Computed values

Within r2SCAN+rVV10, the etch step (*O)3SiF + H2O(g) → (*O)2SiF(OH) + *OH (H2O breaking the Si-O back bond; biaxially strained by +2%) on α-cristobalite SiO2(101) with 4.9 single silanols per nm² (1.70 nm² cell) (remark: not checked against measurements) is found to have an initial-state adsorption energy Ead (negative for binding) of -0.71 eV, a reaction energy from separated reactants to product of 0.21 eV and a ΔEr for the best of the sites examined (separated reactants to product) of -0.18 eV.